When La on Ga's site in wurtzite GaN in P63mc (neutral, 1e20 defects/cm³, averaged over directions) is calculated with PBEsol (partly with r2SCAN force constants) + T-matrix and Boltzmann transport (remark: the same calculation in r2SCAN missed its lab check; from a small supercell, whose images affect the defect strongly), the LTC at 300 K with a 20 nm boundary MFP is 15.9 W/(m K), the LTC at 300 K with a 100 nm boundary MFP is 33.6 W/(m K) and the LTC at 300 K with a 1000 nm boundary MFP is 55.0 W/(m K).
We ran PBEsol Born charges on the cell's unreacted O-H bonds (5, held in place) around the step O-H* + RuCp2 → O-Ru(C5H5)* + CpH on α-cristobalite SiO2(101) surface with 4.9 single silanol groups per nm² (1.6 nm² cell) (remark: not checked against measurements; the product may have lower forms; rough, from few k-points) and found that its total IR intensity of their stretching modes after the reaction step (electric field normal to the surface) is 22 km/mol.
When the gas-phase reaction CH3C(CH2)CCH → CH2C(CH2)CCH + H is calculated with ωB97M(2)//PBE0-D3(BJ) (remark: not checked against measurements), the heat of reaction, ΔH, at 298 K is 376.6 kJ/mol.
When the reaction Ni(CO)3(N2)⁺(g) → Ni(CO)2(N2)⁺(g) + CO(g) is calculated with ωB97M-V//ωB97X-D3(BJ) (remark: not checked against measurements; far from the other functionals; the double hybrid and the other functionals disagree), the ΔE of dissociation at 0 K is 0.79 eV.
We ran LAK ΔSCF on r2SCAN geometries on an O atom (neighbours Ga at 1.87 Å (which has 4 O), Zn at 1.89 Å (4 O), In at 2.06 Å (5 O); 3.23 Å from the defect) at an O vacancy (charge 0; the missing O was bonded to 1 Ga and 3 Zn; nearest metals Zn at 1.7 Å, Ga at 1.8 Å, Zn at 2.2 Å, Zn at 3.3 Å and Zn at 3.5 Å) in InGaZnO4 (amorphous, low density, 5.53 g/cm³) (remark: not checked against measurements; a learned potential made the glass) and found that its EB(O 1s) − ⟨EB(O 1s, defect-free film)⟩ is -0.74 eV.
We ran ωB97M-V without VV10//ωB97X-D3(BJ) on gaseous Zn(NCO)2 (name: bis(isocyanato)zinc) and found that its electric dipole moment is 0.58 D.
We ran ωB97M-V//r2SCAN+rVV10 on C2H4 adsorbed on Si(100)-(2×1), with one OH and one H on each dimer, and every OH on the same side of the row (coverage 0.85 per nm², intact) (remark: not checked against measurements; at best metastable, as a reacted form is lower in r2SCAN+rVV10) and found that its electronic adsorption energy ΔE_ads, exothermic negative is -0.31 eV.
When the gas-phase ion-pair formation e⁻ + HO2 → O2⁺ + H⁻ + e⁻ (parent molecule: hydroperoxyl radical) is calculated with PBE0-D3(BJ)//ωB97X-D3(BJ) (remark: not checked against measurements), the thermodynamic threshold energy at 0 K is 13.73 eV.
When [Sc(C2H5NO2)(OH)(H2O)4]²⁺(aq) (pentagonal bipyramidal, singlet, ligand bound by 2 carboxyl O, protonated at amine N; ligand, in any protonation state: glycinate) is calculated with B3LYP-D4/C-PCM with no outer waters, the O–H distance for the bond involving the most positive hydrogen atom is 0.971 angstrom, the ZPVE is 504.4 kJ/mol and the coordination number of the Sc center is 7.
When a two-atom system of uncharged F and Tc in free space (lowest electronic state found, spin-unrestricted) is calculated with scalar-relativistic r2SCAN, the number of spin-up minus spin-down electrons with the atoms 0.5 Å apart is 2, the number of spin-up minus spin-down electrons with the atoms 0.6 Å apart is 0.00, the number of spin-up minus spin-down electrons with the atoms 0.7 Å apart is 0.00, the number of spin-up minus spin-down electrons with the atoms 0.8 Å apart is 0.00, the number of spin-up minus spin-down electrons with the atoms 0.9 Å apart is 0.00 and the number of spin-up minus spin-down electrons with the atoms 1 Å apart is 0.00.
When the gas-phase reaction BiH2(CF3) → BiH + CHF3 is calculated with ωB97M-V//PBE0-D3(BJ) (remark: not checked against measurements; the products need a change of spin), the ΔH^‡(298 K), single step is 164.7 kJ/mol, the one-step activation free energy at 298 K and 1 bar is 164 kJ/mol, the one-step activation free energy at 500 K and 1 bar is 163 kJ/mol and the one-step activation free energy at 700 K and 1 bar is 163 kJ/mol.
We ran vdW-DF2 on SiH3NMe2 adsorbate on the bare Cu(111) surface (coverage 1.14 per nm², intact) (remark: the same calculation in r2SCAN+rVV10 missed its lab check) and found that its electronic adsorption energy ΔE_ads, exothermic negative is -0.49 eV.
We ran LAK on r2SCAN geometries on a Zn atom (bonded to 4 O; 3.63 Å from the defect) at an O vacancy (charge 0; the missing O was bonded to 3 Ga; nearest metals Ga at 1.6 Å, Ga at 1.7 Å, Ga at 2.4 Å, Ga at 2.8 Å and Zn at 3.1 Å) in amorphous ternary oxide containing gallium and zinc in a mole ratio of 2 to 1 (remark: such values missed their lab check; a learned potential made the glass; includes a lasting rearrangement of the glass) and found that its ⁶⁷Zn quadrupole coupling constant (C_Q) is 25.1 MHz.
We ran HSE06 ΔSCF on r2SCAN+rVV10 geometries on a surface Al atom (bonded to 3 O, and to Cl of the adsorbate; 0.7 Å above the adsorbate-free surface's top heavy atom) beside intact adsorbed MoOCl4 on clean α-Al2O3(0001) (coverage 0.73 per nm²) (remark: its lab check passed, but had no case like this; partly dissociated, with a bond stretched by over 18%; its calibration, in a metal, may not carry over; a bond of the surface opens) and found that its Al 2p3/2 BE (vs. E_vac of the adsorbate-free surface, one-point calibration to experiment) is 79.27 eV.
We ran ωB97M-V without VV10//ωB97X-D3(BJ) on gaseous HfCl4(AsH3) (name: (arsine)tetrachlorohafnium) and found that its electric dipole moment is 4.23 D.
When the reaction Si-O + H2O → Si-OH + H-O of one molecule with one Si-O bond in Si4O5N2 in non-crystalline form (at one 1.65 Å bond picked for a low transition state, with the attacked Si bonded to 2 O and 2 N, and the leaving O to 2 Si at an angle of 91° to the bond, in the product) is calculated with r2SCAN+rVV10 (remark: a learned potential made the glass), the net atomic charge on the attacked Si (Bader) is 3.16 e, the Bader effective charge of the departing O atom is -1.46 e, the AIM charge on the oxygen atom from the reactant molecule is -1.46 e and the Bader charge of the transferred hydrogen is 0.66 e.
When a two-atom system of uncharged Ne and La in free space (lowest electronic state found, classical scattering by the repulsive part of the potential, by centre-of-mass energy) is calculated with scalar-relativistic LDA (remark: not checked against measurements), the momentum-transfer cross section at 100 eV is 3.44 Å², the momentum-transfer cross section at 300 eV is 2.07 Å², the momentum-transfer cross section at 1000 eV is 1.05 Å² and the momentum-transfer cross section at 3000 eV is 0.495 Å².
When the product complex of the gas-phase silylation Mo(CH2CHCH2)Cp(CO)2 + SiH4 → Mo(CH2CHCH2)(SiH3)(CO)2 + CpH (singlet) is calculated with ωB97X-D3(BJ), the molar entropy at 298 K and 1 bar referenced to the isolated reactants is -161.1 J/(mol K), the C–Si distance for the extra bond between the two reactants is 2.41 angstrom, the Mayer bond order of the extra carbon–silicon bond connecting the two reactant fragments is 0.38 and the sum of Hirshfeld charges on the atoms of the first reactant is 0.10 e.
When one Ir atom on free-standing monolayer 1H-MoTe2 with two Te vacancies, one in each face and as close as they can be is calculated with rev-vdW-DF2 on r2SCAN+rVV10 geometries (remark: the same calculation in r2SCAN+rVV10 missed its lab check), the binding energy at the most stable site, relative to the free atom (positive = bound) is 7.08 eV, the transition-state energy relative to the isolated atom, for passage through the sheet is -6.90 eV, the energy at the most stable site relative to an adatom on the pristine sheet is -3.42 eV and the transition-state energy for passing through the sheet, relative to an adatom on the pristine sheet is -3.24 eV.
We ran HSE06 on r2SCAN geometries on an O atom (bonded to 1 In, 1 Ga and 2 Zn at 1.84 to 2.38 Å) (the lower in coupling of 2 such) in amorphous In-Ga-Zn-O (In:Ga:Zn = 1:1:4) (defect-free, quenched sample 2) (remark: such values missed their lab check; a learned potential made the glass) and found that its nuclear quadrupole coupling constant C_Q of ¹⁷O is 1.67 MHz.
We ran DFT-r2SCAN on a regular In–O bond near the a-SiO2/a-InGaZnO4 interface (model 2) (0.4 Å into the amorphous SiO2 from interface 1, total charge 0, reaction: among the atoms of In-O + H2, a step that breaks H-H and forms In-H and O-H) (remark: one path at one site in one model; not checked against measurements) and found that its initial-state energy relative to the isolated neutral site and gas-phase H2 is 0.11 eV and its EFS − E(site⁰) − E(H2, gas) is 1.46 eV.
When the reaction Ru(C2H5)Cp(CO)2(g) + 19/3 O3(g) → Ru(s) + 7 CO2(g) + 2 CO(g) + 5 H2O(g) is calculated with optB88-vdW//rev-vdW-DF2 (remark: this method missed its lab check, putting depositions too far uphill), the ΔE_elec of reaction is -46.53 eV, the free energy change of the reaction at 200 °C, 1 bar of each gas is -50.79 eV, the free energy change of the reaction at 300 °C, 1 bar of each gas is -51.71 eV and the free energy change of the reaction at 400 °C, 1 bar of each gas is -52.62 eV.
We ran DFT-r2SCAN on an O atom (bonded to 1 In, 1 Ga and 2 Zn; 2.51 Å from the defect) at an O vacancy (charge 0; the missing O was bonded to 2 In and 2 Zn; nearest metals Zn at 1.6 Å, Zn at 1.7 Å, In at 1.9 Å, In at 2.6 Å and Ga at 3.4 Å) in amorphous In-Ga-Zn-O (In:Ga:Zn = 2:1:2) (remark: not checked against measurements; a learned potential made the glass; with the core hole its sign may differ) and found that its initial-state oxygen 1s core-electron binding energy minus its mean value in the film without defects is 0.45 eV and its initial-state ΔBE(O 1s) vs. the same atom without the defect is 0.09 eV.
When dimethylbis(methylcyclopentadienyl)hafnium adsorbed on bare platinum(111) (1.07 nm² cell) is calculated with optB88-vdW//r2SCAN+rVV10 (remark: not checked against measurements; a lower, reacted state exists; its electronic state is in doubt), the adsorption energy of the intact molecule, negative when bound is -1.86 eV.
When perovskite SrTiO3:Mg,Ta (1 Mg_Ti + 2 Ta_Ti per 8 f.u.) (lowest arrangement found, stress-free, space group P1, pseudocubic axes a ≤ b ≤ c) is calculated with DFT-PBEsol (remark: not checked against measurements; its symmetry isn't settled; omits the quantum motion that keeps real SrTiO3 non-polar; includes local shifts around the defects), the mean polar off-centring of titanium along the a axis is 0.027 angstrom, the average b-axis polar displacement of titanium atoms is 0.028 angstrom and the average polar shift of Ti in the c direction is 0.050 angstrom.
We ran PBEsol + Boltzmann transport with a constant relaxation time on Pt3Ga in P4/mbm, #127 (r2SCAN structure) (remark: the same calculation in r2SCAN missed its lab check on Hall coefficients for a constant mean free path; the mean Hall coefficient's sign depends on the scattering that is assumed) and found that its ordinary Hall effect (OHE) coefficient in a weak a-axis magnetic field at 295 K (negative for electrons) is 0.309 ×10⁻¹⁰ m³/C, its RH (ordinary, B → 0, B ∥ c, T = 295 K, negative if electron-like) is 2.50 ×10⁻¹⁰ m³/C and its orientation-averaged normal Hall coefficient at 295 K (low field, negative for n-type conduction) is 1.04 ×10⁻¹⁰ m³/C.
When wurtzite Al0.67Sc0.33N with O on 6.25% of the anion sites and compensating vacancies on 2.08% of the cation sites (stress-free, one quasi-random Al31Sc16N45O3 cell) is calculated with DFT-r2SCAN, the basal-plane static dielectric constant at fixed strain is 9.27 and the static dielectric constant along c at fixed strain is 12.64.
We ran PBE0-D3(BJ)//ωB97X-D3(BJ) on the gas-phase dissociation NiCpF → NiF + Cp (remark: not checked against measurements) and found that its bond dissociation energy (BDE) at 0 K is 3.71 eV.
When gaseous CuCp(PH3) (name: (cyclopentadienyl)(phosphine)copper) is calculated with binary-encounter-Bethe (BEB) theory on Hartree-Fock orbitals with an ωB97M-V threshold (remark: not checked against measurements; Hartree-Fock's electronic state may differ from DFT's), the maximum total electron-impact ionization cross section is 17.2 Å² and the electron energy at the ionization cross section maximum is 84 eV.
When wurtzite AlN alloyed with Sc at 41.7% of cation sites, where Sc-containing and Sc-free basal cation planes alternate (stress-free, Al28Sc20N48 cell, lowest unconstrained path found for polarization reversal in 48 formula units) is calculated with HSE06 on r2SCAN+rVV10 geometries (remark: not checked against measurements), the energy barrier for polarization reversal is 66.4 meV per formula unit.
We ran r2SCAN (VASP) on La on Ag's site at the intrinsic stacking fault on (111) in Ag in Fm-3m (remark: this method missed its lab check) and found that its Δγ per 1% of sites (dilute random solution estimate) is -1.1 mJ/m².
When *CH2N → *HCN + *H on the Al/Co-terminated CoAl(110) facet is calculated with r2SCAN+rVV10//rev-vdW-DF2 (remark: the same calculation in rev-vdW-DF2 missed its lab check; the energy of spin polarization is rev-vdW-DF2's; the slab's lower magnetic state isn't used), the reaction barrier measured from the adsorbed reactant is 0.84 eV.